* In4GaP4Sb (space group Imm2, no. 44), (010) surface plane, 6.3 Å thick film: PBEsol mean nearest-neighbour (NN) spacing 2.518 Å, z_max − z_min of the slab's atomic positions 5.187 Å, minimum nearest-neighbour distance 2.362 Å
* IrAl3 (space group Pnma, no. 62), (100) surface plane, 10.6 Å thick film: PBEsol mean nearest-neighbour (NN) spacing 2.496 Å, z_max − z_min of the slab's atomic positions 9.636 Å, minimum nearest-neighbour distance 2.443 Å
* Hf2ZrCo3 (space group P4/mmm, no. 123), (110) surface plane, 8.8 Å thick film: PBEsol mean nearest-neighbour (NN) spacing 2.567 Å, z_max − z_min of the slab's atomic positions 6.783 Å, minimum nearest-neighbour distance 2.495 Å
* Y3ZnGa2 (space group P-3m1), (10-10) surface, 12.9 Å film: r²SCAN mean nearest-neighbour (NN) spacing 2.987 Å, z_max − z_min of the slab's atomic positions 11.52 Å, minimum nearest-neighbour distance 2.929 Å
* Al2Te3 (space group Cc, no. 9), (010) surface plane, 6.3 Å thick film: HSE06 mean nearest-neighbour (NN) spacing 2.555 Å, z_max − z_min of the slab's atomic positions 4.427 Å, minimum nearest-neighbour distance 2.524 Å
* LaY3S6 (space group P2_1/m, no. 11), (010) surface plane, 4.0 Å thick film: HSE06 mean nearest-neighbour (NN) spacing 2.611 Å, z_max − z_min of the slab's atomic positions 3.914 Å, minimum nearest-neighbour distance 2.562 Å
* MgCd2Se3 (space group P-3m1, no. 164), (10-10) surface plane, 10.3 Å thick film: HSE06 mean nearest-neighbour (NN) spacing 2.610 Å, z_max − z_min of the slab's atomic positions 8.984 Å, minimum nearest-neighbour distance 2.534 Å
* RhGe4 (space group P3_121, no. 152), (10-10) surface plane, 8.9 Å thick film: r²SCAN mean nearest-neighbour (NN) spacing 2.472 Å, z_max − z_min of the slab's atomic positions 7.958 Å, minimum nearest-neighbour distance 2.371 Å
* TaSn, thin (001)-oriented layer, thickness ≈ 11 Å, Pb substituted for the outermost Sn: PBEsol mean nearest-neighbour (NN) spacing 2.748 Å, thickness between the outermost atoms 9.838 Å, minimum distance d_min from a substitution site to any atom in the rest of the slab 2.827 Å
* CaYS2, (110) film, about 11 Å thick ({100} on the underlying cubic axes), with Ba for the outermost Ca: PBEsol mean nearest-neighbour (NN) spacing 2.735 Å, thickness between the outermost atoms 10.36 Å, minimum distance d_min from a substitution site to any atom in the rest of the slab 2.940 Å
* LuAlO3 perovskite, (001) surface plane, 7.6 Å thick film: r²SCAN mean nearest-neighbour (NN) spacing 1.933 Å, z_max − z_min of the slab's atomic positions 6.869 Å, minimum nearest-neighbour distance 1.828 Å
* Nb2Mo2CN3 (space group P2/m), (110) surface, 5.1 Å film: r²SCAN mean nearest-neighbour (NN) spacing 2.075 Å, z_max − z_min of the slab's atomic positions 3.861 Å, minimum nearest-neighbour distance 2.041 Å
* WPd2 (space group Immm, no. 71), (100) surface plane, 6.9 Å thick film: r²SCAN mean nearest-neighbour (NN) spacing 2.639 Å, z_max − z_min of the slab's atomic positions 5.414 Å, minimum nearest-neighbour distance 2.512 Å
* MnP-type NiSi (space group Pnma, no. 62), (001) surface plane, 11.0 Å thick film: r²SCAN mean nearest-neighbour (NN) spacing 2.260 Å, z_max − z_min of the slab's atomic positions 9.704 Å, minimum nearest-neighbour distance 2.232 Å
* NbPt2 (space group Immm), (100) surface, 5.6 Å film: r²SCAN mean nearest-neighbour (NN) spacing 2.630 Å, z_max − z_min of the slab's atomic positions 4.032 Å, minimum nearest-neighbour distance 2.617 Å
* BaAu3Ge (space group I4mm, no. 107), (100) surface plane, 7.1 Å thick film: r²SCAN mean nearest-neighbour (NN) spacing 2.699 Å, z_max − z_min of the slab's atomic positions 4.944 Å, minimum nearest-neighbour distance 2.473 Å
* Ir4Rh5 (space group I4/mmm, no. 139), (100) surface plane, 8.1 Å thick film: r²SCAN mean nearest-neighbour (NN) spacing 2.588 Å, z_max − z_min of the slab's atomic positions 6.510 Å, minimum nearest-neighbour distance 2.544 Å
* SnGeSeTe (space group R3m, no. 160), (010) surface plane, 4.2 Å thick film: PBEsol mean nearest-neighbour (NN) spacing 2.656 Å, z_max − z_min of the slab's atomic positions 2.108 Å, minimum nearest-neighbour distance 2.549 Å
* Nb2Pd (space group Fmmm, no. 69), (100) surface plane, 3.6 Å thick film: r²SCAN mean nearest-neighbour (NN) spacing 2.682 Å, z_max − z_min of the slab's atomic positions 1.649 Å, minimum nearest-neighbour distance 2.643 Å
* GaAl3PSb3 (space group R3m, no. 160), (11-20) surface plane, 8.5 Å thick film: r²SCAN mean nearest-neighbour (NN) spacing 2.537 Å, z_max − z_min of the slab's atomic positions 7.177 Å, minimum nearest-neighbour distance 2.321 Å
* FeAu4, thin (101)-oriented layer, ~8 Å thick ({551} of the parent cubic lattice), outermost Au replaced by Ag: PBEsol mean nearest-neighbour (NN) spacing 2.679 Å, thickness between the outermost atoms 7.776 Å, minimum distance d_min from a substitution site to any atom in the rest of the slab 2.698 Å
* RbCaCl3 (space group R3c, no. 161), (11-20) surface plane, 15.1 Å thick film: HSE06 mean nearest-neighbour (NN) spacing 2.803 Å, z_max − z_min of the slab's atomic positions 14.04 Å, minimum nearest-neighbour distance 2.600 Å
* BaBi2F12 (space group P-1, no. 2), two-dimensional structure, 2-layer-thick film: r²SCAN+D3(BJ) mean nearest-neighbour (NN) spacing 2.054 Å, thickness between the outermost atoms 17.10 Å, mean interlayer distance 8.889 Å
* CaZn2GaSi (space group I-4m2), (100) surface, 4.0 Å film: r²SCAN mean nearest-neighbour (NN) spacing 2.619 Å, z_max − z_min of the slab's atomic positions 2.457 Å, minimum nearest-neighbour distance 2.469 Å